the reaction Ru(C2H5)* + O* → Ru(CH3CH)* + OH* on Ru(0001) by rev-vdW-DF2 (remark: this method puts whole depositions too far uphill) -> reaction energy for separately adsorbed reactants and products 0.55 eV
reaction Mo(CH2CHCH2)2* + H* → Mo(CH2CHCH2)* + CH3CHCH2* on the Mo(110) surface by optB88-vdW//rev-vdW-DF2 (remark: this method puts whole depositions too far uphill) -> reaction energy for separately adsorbed reactants and products 0.87 eV